First-principles data

r2SCAN meta-GGA gives SrAg₂PbGe (Imm2) (cell parameters taken from SrAg₂GaGe) (remark: without LO-TO splitting) a highest Γ-point phonon frequency of 262 1/cm.
DFT (PBEsol) gives Nb₂Pd (P4/nmm) a cell volume per atom of 16.6 Å3/atom.